Zn₂TeSe(110) slab (space group I-42d), Zn-terminated, with TeSe beneath by r2SCAN+rVV10 -> theoretical surface band gap 1.77 eV
Mg₄Ag₂In₅(10-1) slab (space group P2/m), In-terminated, with Mg beneath by r²SCAN -> perpendicular relaxation of the outermost indium atoms away from the slab's central plane -0.18 Å